{"formula": "ZnTe (F-43m) with a substitutional phosphorus concentration of 1.1×10²¹ cm⁻³ (6.25% of the tellurium sublattice)", "case": "periodic array of neutral dopants, at the undoped r2SCAN+rVV10 lattice, no spin-orbit coupling", "xc": "r²SCAN", "remark": "not checked against measurements", "number of delocalised holes introduced per dopant": 1}
{"formula": "AlP (space group F-43m) doped with 7.6×10²⁰ cm⁻³ Cd occupying 3.12% of the Al sublattice", "case": "periodic array of neutral dopants, at the undoped r2SCAN lattice, no spin-orbit coupling", "xc": "TASK on r2SCAN geometries", "remark": "not checked against measurements; one dopant per cell can't show mixed charge states", "number of delocalised holes introduced per dopant": 1}
{"formula": "ZnSe (F-43m) with Na on 6.25% of the Zn sites (1.4×10²¹ cm⁻³)", "case": "periodic array of neutral dopants, at the undoped r2SCAN lattice, no spin-orbit coupling", "xc": "HSE06 on r2SCAN geometries", "remark": "not checked against measurements", "number of delocalised holes introduced per dopant": 1, "computed undoped host band gap [eV]": 2.377}
{"formula": "GaP (space group F-43m) doped with 7.7×10²⁰ cm⁻³ Mg occupying 3.12% of the Ga sublattice", "case": "periodic array of neutral dopants, at the undoped r2SCAN lattice, no spin-orbit coupling", "xc": "r²SCAN", "remark": "not checked against measurements", "number of delocalised holes introduced per dopant": 1}
{"formula": "CdTe (space group F-43m) doped with 9.0×10²⁰ cm⁻³ Li occupying 6.25% of the Cd sublattice", "case": "periodic array of neutral dopants, at the undoped r2SCAN+rVV10 lattice, no spin-orbit coupling", "xc": "LAK on r2SCAN geometries", "remark": "not checked against measurements", "number of delocalised holes introduced per dopant": 1}
{"formula": "GaP (space group F-43m) doped with 7.7×10²⁰ cm⁻³ Be occupying 3.12% of the Ga sublattice", "case": "periodic array of neutral dopants, at the undoped r2SCAN lattice, no spin-orbit coupling", "xc": "r²SCAN", "remark": "not checked against measurements", "number of delocalised holes introduced per dopant": 1}
{"formula": "Zn-doped GaAlAs2 (P-4m2, 1.4×10²¹ cm⁻³, 12.5% of Al sites substituted)", "case": "ordered alloy, periodic array of neutral dopants, at the undoped r2SCAN lattice, no spin-orbit coupling", "xc": "HSE06 on r2SCAN geometries", "remark": "not checked against measurements", "number of delocalised holes introduced per dopant": 1, "computed undoped host band gap [eV]": 1.824}
{"formula": "GaP (space group F-43m) doped with 7.7×10²⁰ cm⁻³ Cd occupying 3.12% of the Ga sublattice", "case": "periodic array of neutral dopants, at the undoped r2SCAN lattice, no spin-orbit coupling", "xc": "HSE06 on r2SCAN geometries", "remark": "not checked against measurements", "number of delocalised holes introduced per dopant": 1, "computed undoped host band gap [eV]": 2.262}
{"formula": "SiGe (F-43m) with a substitutional magnesium concentration of 1.5×10²¹ cm⁻³ (6.25% of the germanium sublattice)", "case": "ordered alloy, periodic array of neutral dopants, at the undoped r2SCAN lattice, no spin-orbit coupling", "xc": "r²SCAN", "remark": "not checked against measurements; one dopant per cell can't show mixed charge states", "number of delocalised holes introduced per dopant": 2}
{"formula": "BAs (F-43m) with a substitutional zinc concentration of 1.1×10²¹ cm⁻³ (3.12% of the boron sublattice)", "case": "periodic array of neutral dopants, at the undoped r2SCAN lattice, no spin-orbit coupling", "xc": "r²SCAN", "remark": "not checked against measurements", "number of delocalised holes introduced per dopant": 1}
{"formula": "GaSb (space group F-43m) doped with 5.5×10²⁰ cm⁻³ Cd occupying 3.12% of the Ga sublattice", "case": "periodic array of neutral dopants, at the undoped r2SCAN+rVV10 lattice, no spin-orbit coupling", "xc": "r²SCAN", "remark": "not checked against measurements", "number of delocalised holes introduced per dopant": 1}